{"formula": "reaction Ni(Me-amd)2(g) + 2/3 Si3H8(g) → NiSi2(s) + HMe-amd(g) + CH3NCCH2(g) + CH2NH(g) + 8/3 H2(g)", "case": "HMe-amd: N,N'-dimethylacetamidine, Me-amd: N,N'-dimethylacetamidinate", "xc": "ωB97M-V with measured sublimation enthalpies and rev-vdW-DF2's formation energy of the solid", "remark": "this method missed its lab check", "Δ_rH(298 K) [eV]": -0.36}
{"formula": "the reaction 1/2 [RuCl2(CO)3]2(g) + 2 HI(g) → Ru(s) + 3 CO(g) + I2(g) + 2 HCl(g)", "xc": "ωB97M-V with measured sublimation enthalpies", "remark": "this method missed its lab check", "Δ_rH(298 K) [eV]": 1.94}
{"formula": "reaction 2 RuCl4(g) + 14 SiH3Cl(g) → Ru2Si3(s) + 11 SiCl2(g) + 21 H2(g)", "xc": "ωB97M-V with measured sublimation enthalpies and rev-vdW-DF2's formation energy of the solid", "remark": "this method missed its lab check", "Δ_rH(298 K) [eV]": -0.39}
{"formula": "the reaction Ir(EtCp)(cod)(g) + Al(CH3)3(g) → IrAl(s) + 18/7 cyclo[C(CCH2)CHCHCHCH](g) + 51/7 H2(g)", "case": "cod: 1,5-cyclooctadiene", "xc": "CCSD(T) with measured sublimation enthalpies and rev-vdW-DF2's formation energy of the solid", "Δ_rH(298 K) [eV]": 6.93}
{"formula": "gas-to-solid reaction forming one Mo(s) from MoOCl4(g) and 1/2 CH3CH(CH3)OH(g), with 3/2 CO(g) and 4 HCl(g) as by-products", "xc": "CCSD(T) with measured sublimation enthalpies", "Δ_rH(298 K) [eV]": 1.31}
{"formula": "reaction Ir(C2H4)2(acac)(g) + 23/2 N2O(g) → Ir(s) + 2 C2H4(g) + 5 CO2(g) + 23/2 N2(g) + 7/2 H2O(g)", "case": "acac: acetylacetonate", "xc": "ωB97M-V with measured sublimation enthalpies", "remark": "this method missed its lab check", "Δ_rH(298 K) [eV]": -35.69}
{"formula": "reaction MoF6(g) + 7/2 SiH4(g) → MoSi2(s) + 3/2 SiF4(g) + 7 H2(g)", "xc": "CCSD(T) with measured sublimation enthalpies and rev-vdW-DF2's formation energy of the solid", "Δ_rH(298 K) [eV]": -11.29}
{"formula": "the reaction Ti(C6H6)2(g) + 3 Al(CH3)3(g) → Al3Ti(s) + 7/2 C6H6(g) + 9 H2(g)", "xc": "CCSD(T) with measured sublimation enthalpies and rev-vdW-DF2's formation energy of the solid", "Δ_rH(298 K) [eV]": 1.76}
{"formula": "reaction Co(acac)3(g) + 2 SiH2Cl2(g) → CoSi2(s) + 2 CH3CCH(g) + 3 CH2CO(g) + 3 CO(g) + 7/2 H2(g) + 4 HCl(g)", "case": "acac: acetylacetonate", "xc": "ωB97M(2) with measured sublimation enthalpies and rev-vdW-DF2's formation energy of the solid", "remark": "the same calculation in ωB97M-V missed its lab check", "Δ_rH(298 K) [eV]": 13.02}
{"formula": "reaction Ni(CH2CHCH2)Cp(g) + SiH4(g) → NiSi(s) + CpH(g) + CH3CHCH2(g) + H2(g)", "xc": "CCSD(T) with measured sublimation enthalpies and rev-vdW-DF2's formation energy of the solid", "Δ_rH(298 K) [eV]": -1.79}
{"formula": "reaction 3 Mo(CO)6(g) + 1/2 Si2H6(g) → Mo3Si(s) + 18 CO(g) + 3/2 H2(g)", "xc": "CCSD(T) with measured sublimation enthalpies and rev-vdW-DF2's formation energy of the solid", "Δ_rH(298 K) [eV]": 6.11}
{"formula": "reaction Rh(acac)(cod)(g) + 3/4 AlH3(N(CH3)3)(g) → Rh(s) + 3/4 AlH3(g) + CH2CO(g) + 23/4 C2H4(g) + 3/4 HCN(g) + CO(g)", "case": "acac: acetylacetonate, cod: 1,5-cyclooctadiene", "xc": "ωB97M-V with measured sublimation enthalpies", "remark": "this method missed its lab check", "Δ_rH(298 K) [eV]": 6.40}
{"formula": "reaction 1/2 [Ta(CH3O)5]2(g) + 5 Al(C2H5)3(g) → Ta(s) + 5 Al(C2H5)2(CH3O)(g) + 5/2 C2H4(g) + 5/2 C2H6(g)", "xc": "ωB97M(2) with measured sublimation enthalpies", "remark": "the same calculation in ωB97M-V missed its lab check", "Δ_rH(298 K) [eV]": 0.83}
{"formula": "reaction NbF5(g) + 2 SiCl4(g) + 13/2 H2(g) → NbSi2(s) + 8 HCl(g) + 5 HF(g)", "xc": "ωB97M(2) with measured sublimation enthalpies and rev-vdW-DF2's formation energy of the solid", "remark": "the same calculation in ωB97M-V missed its lab check", "Δ_rH(298 K) [eV]": 8.25}
{"formula": "reaction Ti(CH3)2Cp2(g) + Si2Cl6(g) + 7 H2(g) → TiSi2(s) + 6 C2H4(g) + 6 HCl(g)", "xc": "CCSD(T) with measured sublimation enthalpies and rev-vdW-DF2's formation energy of the solid", "Δ_rH(298 K) [eV]": 5.11}
{"formula": "reaction TaCp(CO)4(g) + Si2Cl6(g) + 11/2 H2(g) → TaSi2(s) + 5/2 C2H4(g) + 4 CO(g) + 6 HCl(g)", "xc": "ωB97M-V with measured sublimation enthalpies and rev-vdW-DF2's formation energy of the solid", "remark": "this method missed its lab check", "Δ_rH(298 K) [eV]": 4.94}
{"formula": "the reaction Pt(PF3)4(g) → Pt(s) + 4 PF3(g)", "xc": "ωB97M(2) with measured sublimation enthalpies", "remark": "the same calculation in ωB97M-V missed its lab check", "Δ_rH(298 K) [eV]": 1.92}